First-principles data

| formula | space group | system | functional | remark | result |
|---|---|---|---|---|---|
| La2LuNbO7 | Ama2 | - | PBE | doubtful | effective mass of electrons 2.17 m0 |
| nickeline (NiAs) | - | +2% biaxial strain parallel to (10$\bar{1}$0) | PET-OMat-S (machine-learned potential) | - | energy relative to the unstrained structure 5.682 meV per atom; direction-averaged in-plane stress σ$_{ip}$ (positive for tension) 3.112 GPa |
| CSi2 | C2/m | -2.4% biaxial strain in the (100) plane | r2SCAN | doubtful: it includes the strain energy of another functional's geometry | energy relative to the unstrained structure 10.58 meV per atom |
| trigonal Ga$_3$As$_2$P | P3m1, trigonal | in the unit cell of In$_3$As$_2$P | GFN1-xTB (tight binding) | - | VRH shear modulus G 24.05 GPa; isotropic Young's modulus in the Voigt–Reuss–Hill (VRH) scheme 55.57 GPa; elastic stiffness coefficient c$_{11}$ 60.15 GPa; elastic stiffness coefficient c$_{12}$ 11.62 GPa; elastic stiffness coefficient c$_{13}$ 8.76 GPa; elastic stiffness coefficient c$_{33}$ 63.20 GPa |
| triclinic Li$_3$Fe$_2$SnO$_6$ | P$\bar{1}$, triclinic | - | PBE+U | - | magnetization M 0.0 Bohr magnetons per atom |
| anti-Ruddlesden–Popper Ca$_4$As$_2$O | I4/mmm, tetragonal | - | r2SCAN | - | ε$_s$ 23 |
| orthorhombic KScHf$_2$O$_6$ | Amm2, orthorhombic | - | PBEsol | - | hole effective mass m$_h$* harmonically averaged over directions 1.775 m0 |
| HfSeO | - | nanosheet, biaxial strain ε$_∥$ = +2% | HSE06@PBE | - | calculated direct band gap 2.856 eV |